Calculations on CdZn2O3 (space group Cm) with PBE0@PBE yield a calculated band-gap energy of 2.5 eV. Calculations on IrNa8O8Pt (space group P4/m, No. 83) with SevenNet-0 (machine-learned potential) yield a cell volume per atom of 14 Å3/atom.